Computed values

| Formula | Case | Functional | Pd-N internuclear distance to the outgoing ligand in the undissociated reactant [Å] | Summed Wiberg-Mayer bond order to the departing ligand | net Bader charge on the leaving group in the reactant [e] | non-ZPE-corrected dissociation energy to fragments in their unrelaxed geometries [kJ/mol] |
|---|---|---|---|---|---|---|
| gas-phase reaction Pd(iPr-amd)2 → Pd(iPr-amd) + iPr-amd | iPr-amd: N,N'-diisopropylacetamidinato | PBE0-D3(BJ) | 2.040 | 0.87 | -0.37 | 404 |